Simulation summary

monoclinic hafnia, W in an interstitial position, net spin 1 μB at charge +3 and 0 μB at charge +2 | r2SCAN + one-dimensional multiphonon theory with HSE06 coupling (remark: other routes probably dominate; such values missed their lab check badly, and real capture can be far faster) | direct non-radiative multiphonon capture cross-section for electrons at 300 K, defect initially in charge state +3 8e-19 cm²
zinc-blende gallium arsenide, Au in an interstitial position, net spin 1 μB at charge 0 and 0 μB at charge -1, in a metastable form at charge -1 | r2SCAN + one-dimensional multiphonon theory with HSE06 coupling (remark: one charge is never the lowest (negative U); such values missed their lab check badly, and real capture can be far faster) | direct non-radiative multiphonon capture cross-section for electrons at 300 K, defect initially in charge state 0 7.4e-16 cm²
β-silicon nitride, defect pair of substitutional B on the Si site and substitutional O on the N site, on the N site with 3 Si neighbours at a mean 1.74 Å, net spin 1 μB at charge -1 and 0 μB at charge -2, in a metastable form at charge -1 | HISS + one-dimensional multiphonon theory with HSE06 coupling (remark: one charge is never the lowest (negative U); the pair isn't bound at some charges; from an extrapolated curve; other routes probably dominate; such values missed their lab check badly, and real capture can be far faster) | σ_p (direct multiphonon, 300 K, q = -2) 2.1e-22 cm²
tetragonal STO in I4/mcm, substitutional Os on the Ti site, net spin 2 μB at charge +2 and 3 μB at charge +1 | HSE06 + one-dimensional multiphonon theory (remark: the carrier changes its orbital on the way; depends on the cell's size; may include a distortion of the host itself; from an extrapolated curve; such values missed their lab check badly, and real capture can be far faster) | σ_p (direct multiphonon, 300 K, q = +1) 9.6e-17 cm² | σ_p (direct multiphonon, 150 K, q = +1) 1e-16 cm² | σ_p (direct multiphonon, 450 K, q = +1) 9.5e-17 cm² | hole trapping coefficient at 300 K via direct multiphonon emission, trap charge state +1 prior to capture 6.3e-10 cm³/s | activation energy of the hole capture cross section near 300 K for charge state +1 0.00 eV
wurtzite gallium nitride in P63mc, Ta in an interstitial position, net spin 1 μB at charge +2 and 0 μB at charge +1, in a metastable form at charge +2 | HISS + one-dimensional multiphonon theory with HSE06 coupling (remark: the same atoms are lower as another defect; such values missed their lab check badly, and real capture can be far faster) | direct non-radiative multiphonon capture cross-section for electrons at 300 K, defect initially in charge state +2 5.9e-17 cm²
β-gallium(III) oxide, defect pair of substitutional Zr on the Ga site and an O vacancy, on the Ga site with 6 O neighbours at a mean 2.00 Å and the O site with 3 Ga neighbours at a mean 1.87 Å, net spin 1 μB at charge +2 and 0 μB at charge +1, in a metastable form at charge +2 | DD-r2SCAN + one-dimensional multiphonon theory with HSE06 coupling (remark: one charge is never the lowest (negative U); the pair isn't bound at some charges; other routes probably dominate; such values missed their lab check badly, and real capture can be far faster) | direct non-radiative multiphonon capture cross-section for electrons at 300 K, defect initially in charge state +2 6.4e-18 cm²
zinc-blende aluminum arsenide, Al vacancy, net spin 2 μB at charge -1 and 1 μB at charge -2 | DD-r2SCAN + one-dimensional multiphonon theory with HSE06 coupling (remark: the spin is unsure; the carrier changes its orbital on the way; from an extrapolated curve; other routes probably dominate; such values missed their lab check badly, and real capture can be far faster) | σ_p (direct multiphonon, 300 K, q = -2) 1.2e-24 cm²
c-boron nitride, H in an interstitial position, net spin 0 μB at charge +1 and 1 μB at charge 0 | HISS + one-dimensional multiphonon theory with HSE06 coupling (remark: such values missed their lab check badly, and real capture can be far faster) | direct non-radiative multiphonon capture cross-section for electrons at 300 K, defect initially in charge state +1 1.7e-15 cm²
rhombohedral LAO in R-3c, La vacancy, net spin 2 μB at charge -1 and 1 μB at charge -2 | HISS + one-dimensional multiphonon theory with HSE06 coupling (remark: from an extrapolated curve; near or past the s-wave limit, so it only shows fast capture; such values missed their lab check badly, and real capture can be far faster) | σ_p (direct multiphonon, 300 K, q = -2) 1.3e-13 cm²
sapphire (aluminum oxide), defect pair of substitutional F on the O site and H in an interstitial position, net spin 1 μB at charge +1 and 0 μB at charge 0 | HISS + one-dimensional multiphonon theory with HSE06 coupling (remark: one charge is never the lowest (negative U); one vibration describes it poorly; other routes probably dominate; such values missed their lab check badly, and real capture can be far faster) | direct non-radiative multiphonon capture cross-section for electrons at 300 K, defect initially in charge state +1 1.6e-19 cm²
α-quartz silica, defect pair of substitutional S on the O site and substitutional Sn on the Si site, net spin 1 μB at charge +1 and 0 μB at charge 0 | HISS + one-dimensional multiphonon theory with HSE06 coupling (remark: depends on where the coupling is taken; such values missed their lab check badly, and real capture can be far faster) | σ_p (direct multiphonon, 300 K, q = 0) 1.1e-16 cm²
diamond cubic silicon in Fd-3m, defect pair of substitutional Bi and interstitial Si, net spin 1 μB at charge 0 and 0 μB at charge -1 | HSE06 + one-dimensional multiphonon theory (remark: it has rearranged away from the named sites; other routes probably dominate; such values missed their lab check badly, and real capture can be far faster) | direct non-radiative multiphonon capture cross-section for electrons at 300 K, defect initially in charge state 0 1.3e-17 cm² | direct non-radiative multiphonon capture cross-section for electrons at 150 K, defect initially in charge state 0 1.7e-18 cm² | direct non-radiative multiphonon capture cross-section for electrons at 450 K, defect initially in charge state 0 4.9e-17 cm² | electron capture coefficient C_n at 300 K by direct multiphonon capture, initial charge state 0 2.6e-10 cm³/s | local Arrhenius activation energy of the electron-capture cross-section σ_n at about 300 K, trap charge 0 before capture 0.08 eV
HZO in Pc, defect pair of substitutional Y on the Zr site and an O vacancy, on the O site with 1 Hf + 2 Zr neighbours at a mean 2.11 Å, net spin 0 μB at charge +1 and 1 μB at charge 0 | DD-r2SCAN + one-dimensional multiphonon theory with HSE06 coupling (remark: other routes probably dominate; such values missed their lab check badly, and real capture can be far faster) | direct non-radiative multiphonon capture cross-section for electrons at 300 K, defect initially in charge state +1 3.9e-16 cm²
IGZO in P2/m, defect pair of substitutional Si on the Ga site and a Zn antisite on the Ga site, with its cations ordered, net spin 1 μB at charge +1 and 0 μB at charge 0 | r2SCAN + one-dimensional multiphonon theory with HSE06 coupling (remark: one charge would lose its carrier to a band; from an extrapolated curve; such values missed their lab check badly, and real capture can be far faster) | σ_p (direct multiphonon, 300 K, q = 0) 4.5e-18 cm²
periclase (magnesium oxide), substitutional Au on the Mg site, net spin 1 μB at charge 0 and 0 μB at charge -1 | HISS + one-dimensional multiphonon theory with HSE06 coupling (remark: depends on where the coupling is taken; such values missed their lab check badly, and real capture can be far faster) | direct non-radiative multiphonon capture cross-section for electrons at 300 K, defect initially in charge state 0 5.1e-22 cm²
C-type yttria, substitutional vanadium on the Y site, on the Y site with 6 O neighbours at a mean 2.28 Å, net spin 1 μB at charge +1 and 2 μB at charge 0 | HSE06 + one-dimensional multiphonon theory (remark: a real capture probably passes through an excited state; other routes probably dominate; depends on where the coupling is taken; such values missed their lab check badly, and real capture can be far faster) | direct non-radiative multiphonon capture cross-section for electrons at 300 K, defect initially in charge state +1 2.7e-18 cm² | direct non-radiative multiphonon capture cross-section for electrons at 150 K, defect initially in charge state +1 1.5e-18 cm² | direct non-radiative multiphonon capture cross-section for electrons at 450 K, defect initially in charge state +1 1.1e-17 cm² | electron capture coefficient C_n at 300 K by direct multiphonon capture, initial charge state +1 4.5e-11 cm³/s | local Arrhenius activation energy of the electron-capture cross-section σ_n at about 300 K, trap charge +1 before capture 0.06 eV